4H-SiC [P6$_{3}$mc], Al-O pair ($\mathrm{Al_{Si}}$–$\mathrm{O_{C}}$), ground-state configuration in each charge state
functional: DD-r2SCAN
remark: not checked against measurements
relaxation volume (charge -1, Fermi level at the valence band top): 5.7 Å³
relaxation volume (charge -1, Fermi level at the conduction band bottom): 5.3 Å³
slope of the formation energy with tensile biaxial strain in the (001) plane (charge -1, Fermi level at the valence band top): -124 meV/%
slope of the formation energy with tensile strain under uniaxial stress along [100] (charge -1, Fermi level at the valence band top, minimum over orientations): -141 meV/%
slope of the formation energy with tensile strain under uniaxial stress along [100] (charge -1, Fermi level at the valence band top, maximum over orientations): 13 meV/%

monoclinic HfO$_{2}$, Sc-W pair ($\mathrm{Sc_{Hf}}$–$\mathrm{W_{Hf}}$), charge -1, spin 1, about C1 symmetry, nucleus: Hf with 7 O at 2.04 to 2.25 Å, 3.42 Å from the atom with the most spin
functional: HSE06
net spin on the atom (in its Voronoi cell): 0.006 electrons
net d spin on the atom (in its PAW sphere): 0.005 electrons

freestanding 1T-HfSe$_{2}$ monolayer with one Pt adatom
functional: HSE06
remark: such sites, shapes and spins missed their lab check
height of the Pt atom above the sheet's outer atomic plane (charge -2): 0.19 Å
Bader charge of the Pt atom (charge -2): -0.69 e

elementary step AlClF$_{2}$* + * → AlClF* + F* on NiAl(100) with Al termination
functional: rev-vdW-DF2
remark: this method missed its lab check
activation barrier from the adsorbed reactant: 0.43 eV
energy of the transition state relative to the gas-phase reactant: -2.29 eV

alpha-Al$_{2}$O$_{3}$ [R$\bar{3}$c], La-Cu pair ($\mathrm{La_{Al}}$–$\mathrm{Cu_{i}}$), charge +3, spin 1, about C1 symmetry, nucleus: La with 9 O at 2.12 to 2.89 Å, part of the defect, 4.09 Å from the atom with the most spin
functional: DD-PBE0 on HSE06 geometries
remark: hardly checked against measurements for such a metal; the isotropic part lacks core polarization
isotropic ¹³⁹La hyperfine coupling a: 4.91 MHz
axial ¹³⁹La hyperfine coupling b (A∥ = a + 2b): 2.61 MHz

clean monoclinic ZrO$_{2}$($\bar{1}$11) surface, N atom (bonded to N) of intact adsorbed N2O, adsorbate coverage of 0.75 per nm²
functional: PBEsol ΔSCF on r2SCAN+rVV10 geometries
remark: not checked against measurements; less sure, as electrons probably drifted into a level that the hole pulls down
core-level N 1s binding-energy shift (relative to N bonded to N in gaseous N2O): -1.27 eV

AlAs (space group F-43m) doped with 6.8×10²⁰ cm⁻³ O occupying 3.12% of the As sublattice, periodic dopant array, charge state q = 0, cell fixed to the undoped r2SCAN lattice, local symmetry 3m, no SOC
functional: HSE06 on r2SCAN geometries
remark: not checked against measurements; other states lie between the host-like edges
calculated change in the band gap on doping (between the host-like band edges): 0.089 eV
calculated gap between the doped cell's filled and empty bands (at the sampled k-points): 0.527 eV

zinc-blende GaP [F-43m], S on P's site next to a vacancy of Ga, charge 0, spin 1, about C3v symmetry, nucleus: Ga with 4 P at 2.34 to 2.37 Å, 2.34 Å from the atom with the most spin, mean of 3 alike
functional: DD-PBE0 on HSE06 geometries
net spin on the atom (in its Voronoi cell): 0.006 electrons

wurtzite Al0.75Sc0.25N with O on 6.25% of the anion sites and compensating vacancies on 2.08% of the cation sites, (0001) film at -1% biaxial strain, one quasi-random Al35Sc12N45O3 cell, uniform polarization reversal through the layered hexagonal structure
functional: r2SCAN+rVV10
spontaneous polarization (half the charge switched along c): 118.3 μC/cm²
mean travel of the anions relative to the cations: 1.132 Å
effective charge of an anion over its travel: -2.90 e

β-Ga$_{2}$O$_{3}$, Fe-Zn pair ($\mathrm{Fe_{Ga}}$–$\mathrm{Zn_{Ga}}$), charge +1, spin 3/2, on the Ga site with 4 O at a mean 1.84 Å and the Ga site with 6 O at a mean 2.00 Å, about C1 symmetry, nucleus: O with 1 Fe at 1.81 Å and 2 Ga at 1.93 to 2.07 Å, 1.81 Å from the atom with the most spin
functional: DD-PBE0 on HSE06 geometries
remark: the ground state is unsure
isotropic ¹⁷O hyperfine coupling a: -7.34 MHz
axial ¹⁷O hyperfine coupling b (A∥ = a + 2b): 7.94 MHz
quadrupole coupling eQVzz/h of ¹⁷O: -6.93 MHz
net spin on the atom (in its Voronoi cell): 0.041 electrons

product complex of the gas-phase protolysis W((CH3)3CN)2(N(CH3)2)2 + HCOOH → W((CH3)3CN)2(N(CH3)2)(HCOO) + HN(CH3)2, singlet spin state
functional: ωB97X-D3(BJ)
W-N distance (bond that the reaction breaks): 2.31 Å
W-N Mayer bond order (bond that the reaction breaks): 0.38
H-O distance (bond that the reaction breaks): 3.79 Å
H-O Mayer bond order (bond that the reaction breaks): 0.00
W-O distance (bond that the reaction forms): 2.30 Å
W-O Mayer bond order (bond that the reaction forms): 0.79

InGaZnO$_{4}$ (amorphous, quench rate = 270 K/ps), In atom (with a share of the trapped electrons; neighbours O at 2.14, 2.20, 2.23 and 2.23 Å; nearest metal Zn at 2.58 Å; 1.97 Å from the defect) at an O vacancy with one H 3.0 Å away (charge -1; as H on metal; the missing O was bonded to 1 In, 1 Ga and 1 Zn; the metals nearest to the vacant site are Zn at 1.6 Å, In at 2.0 Å, Ga at 2.5 Å, Zn at 3.1 Å and Zn at 3.5 Å)
functional: r2SCAN
remark: such values missed their lab check, which had only other elements; a learned potential made the glass; it may ionize in a larger cell; metals trap two of the electrons, and in HSE06 such forms are almost never as stable as charge +1; includes a lasting rearrangement of the glass
quadrupole coupling C_Q of ¹¹⁵In: 365 MHz
field-gradient asymmetry η: 0.61